Computed values

Task: estimate the PBEsol at r²SCAN's lattice result for the (Si_Ga–V_Zn) defect complex in ZnGaInO₄ (P2/m) (C1-symmetry configuration with q = -1, row-wise Ga–Zn order).
Answer: average Si–O bond length over 4 bonds to the defect Si 1.669 angstrom